r2SCAN+rVV10 gives the reaction O-AlMe2* + H2 → O-AlHMe* + CH4 (co-reactant's ligand exchange; following O-H* + AlMe3 → O-AlMe2* + CH4; the grafted Al is bonded to one O and one OH of the surface) on α-cristobalite SiO2(101) at a hydroxyl coverage of 4.9 nm⁻² (one OH per silanol Si) (1.63 nm² cell) (remark: this method missed its lab check on barriers) an activation energy E_a measured from the adsorbed state of 1.65 eV, a barrier height measured from the separated reactants of 1.60 eV and a reverse activation energy relative to the adsorbed products of 1.26 eV.